Calculated properties

Crystal & Case & Functional & Remark & Quadrupole coupling C_Q of ¹¹⁵In [MHz] \\
\hline
amorphous indium zinc oxide with an atomic In:Zn ratio of 2:1 & In atom (bonded to 6 O; 3.29 Å from the defect) at an O vacancy (charge +2; the missing O was bonded to 3 In and 1 Zn; nearest metals Zn at 2.0 Å, In at 2.4 Å, In at 2.5 Å, In at 2.6 Å and In at 3.3 Å) & HSE06 on r²SCAN geometries & such values missed their lab check, which had only other elements; a learned potential made the glass & -99 \\